Formula & System & Theory & Remark & d(Rh_ads–Si_surf), shortest [Å] & d(F_ads–Si_surf), shortest [Å] & Longest rhodium-fluorine bond length in the adsorbate [Å] \\
\hline
RhF$_6$ adsorbed on Si-precovered Rh(111) with 9.9 Si atoms per nm² & 1.01 nm² cell & rev-vdW-DF2 & an adsorbed state may be short-lived; it may split as it lands & 2.82 & 1.63 & 2.33 \\